Computed values

* barium hydride nitride (Ba₂NH) (R3m), neutral H self-interstitial, supercell size: 28 atoms: DFT (r2SCAN) largest host-atom relaxation distance 0.194 Å
* LaIrCoO6 (P312), neutral Ir interstitial, 27-atom cell: DFT (r2SCAN) largest host-atom relaxation distance 0.335 Å
* SrRuIrO₆ (P312), neutral Sr self-interstitial, supercell size: 27 atoms: DFT (r2SCAN) (remark: doubtful) largest host-atom relaxation distance 0.360 Å
* GaAl3N3P (Cm), neutral O interstitial, 32-atom cell: DFT (r2SCAN) largest host-atom relaxation distance 0.411 Å
* Mg8AuAl2 (Immm), neutral H interstitial, 44-atom cell: DFT (r2SCAN) largest host-atom relaxation distance 1.431 Å
* TiHf₂NbO₈ (P1), neutral Hf self-interstitial, supercell size: 36 atoms: DFT (PBEsol) largest host-atom relaxation distance 0.815 Å
* MgPb3SnS5 (Cm), neutral Pb interstitial, 30-atom cell: hybrid DFT (HSE06) largest host-atom relaxation distance 2.956 Å
* magnesium boronitride (Mg₃BN₃) (P6₃/m), neutral B self-interstitial, supercell size: 28 atoms: hybrid DFT (HSE06) largest host-atom relaxation distance 0.741 Å
* I (P2/c), neutral H interstitial, 32-atom cell: rVV10 largest host-atom relaxation distance 0.387 Å
* LiCa₂TcH₆ (Fm3̄m), neutral O interstitial, supercell size: 40 atoms: hybrid DFT (HSE06) largest host-atom relaxation distance 2.410 Å
* FeSeS (P2₁/c), neutral S self-interstitial, supercell size: 24 atoms: hybrid DFT (HSE06) largest host-atom relaxation distance 0.488 Å
* skutterudite LaPt₄Ge₁₂, neutral Pt self-interstitial, supercell size: 34 atoms: DFT (r2SCAN) largest host-atom relaxation distance 0.587 Å